Calculated properties

| Crystal | Symmetry | System | Functional | Remark | Result |
|---|---|---|---|---|---|
| tetragonal AcIr4B4 | I4/m, No. 87 | - | r2SCAN | - | total magnetic moment per atom 0.00 μB/atom |
| Tl2OBr2Cl2 | I4/mmm | (001) surface | r²SCAN+rVV10 | - | surface energy per unit area 0.10 J/m^2 |
| GaSb with Zn impurities at 10^17.6 cm⁻³, grown at 500 °C under conditions corresponding to 0.55 on a scale from anion-poor (0) to anion-rich (1) | - | - | r²SCAN | in holes, at the solubility limit | doping limit in cm⁻³ (log10) 20.62 |
| hexagonal BaSrCu2 | P63mc, No. 186 | - | r²SCAN+rVV10 | - | E_form -0.03 eV atom⁻¹ |
| Pd2Pt3Ga | P63/mcm | - | r2SCAN | - | mean atomic volume 14.9 Å³ per atom |
| crystal of germanium grown at 720 °C with gallium impurities at a density of 10^20.11 cm⁻³ | - | - | HSE (25% exact exchange in Si, 33% in Ge) defect energies with mass action | an upper limit | log₁₀(compensating charge density/cm⁻³) 12 |
| orthorhombic ThRh | Cmcm, No. 63 | - | r2SCAN | - | mass density 11.99 g/cm³; energy above the convex hull of competing phases -131 meV atom⁻¹; cohesion energy 6.69 eV atom⁻¹; N(EF) 0.58 per eV per atom |
| tetragonal ZnBeS2 | P-4m2, No. 115 | - | a fit to the RPA's screening (on r²SCAN's bands) | - | range-separation parameter 1.31 Å⁻¹ |
| cubic CaAuBi(100) slab | - | - | r²SCAN+rVV10 | - | work function Φ 3.65 eV |
| tetragonal ReAlSi(110) slab | I4mm, No. 107 | - | PET-MAD | - | machine-learned force field (MLFF) energy of side-by-side H2 dissociation products at MLFF-optimized geometries -1.61 eV |
| orthorhombic SrAl3 | Cmcm, No. 63 | - | r2SCAN | - | mass density 2.92 g/cm³; energy above the convex hull of competing phases 11 meV atom⁻¹; cohesion energy 3.41 eV atom⁻¹; N(EF) 0.34 per eV per atom |
| tetragonal Sr2HfGeO6 | I4/m, No. 87 | - | r2SCAN | - | E_form -3.08 eV atom⁻¹ |